DFT results

Si(100)-(2×1) passivated with one H per dimer atom, in which 6.8 H/nm² have been swapped for Cl, cell area 1.18 nm² by r2SCAN+rVV10 => N_broken (back bonds, per cell) 0.0